Simulation summary

## Mo2C(001) slab (Pbcn), ζ-Fe2N-type structure, axes a < c < b, 15.6 Å slab, relaxed in the 1×1 cell, a cut that shares one atomic plane's atoms between the two sides, with C outermost on both sides, for the Mo atom 0.83 Å below the outermost atom
DFT-r2SCAN results
outward displacement from the ideal bulk position: -0.11 angstrom
lateral atomic relaxation from the bulk-truncated position: 0.14 angstrom
Bader charge: 0.67 e
minimum Mo-C distance: 1.94 angstrom

## ZnCu(111) slab (Pm-3m), Zn termination, Cu site 0.70 Å deeper than the outermost atom, 16.9 Å slab with Cu-terminated back face, cleaved at a 0.84 Å interplanar gap, geometry optimized with 1×1 periodicity
DFT-r2SCAN results
remark: may depend on the slab's thickness
outward displacement from the ideal bulk position: -0.05 angstrom
lateral atomic relaxation from the bulk-truncated position: 0.00 angstrom
Bader charge: -0.32 e
minimum Cu-Zn distance: 2.459 angstrom

## Cu3Pd (Pm-3m), (100) surface, L12 structure, 18.4 Å slab, relaxed in the 1×1 cell, cut between atomic planes 1.84 Å apart, with Cu outermost on one side and Cu and Pd on the other, on the side cut with Cu and Pd outermost, for the outermost Pd atom
DFT-r2SCAN results
outward displacement from the ideal bulk position: 0.03 angstrom
lateral atomic relaxation from the bulk-truncated position: 0.00 angstrom
Bader charge: -0.30 e
minimum Pd-Cu distance: 2.602 angstrom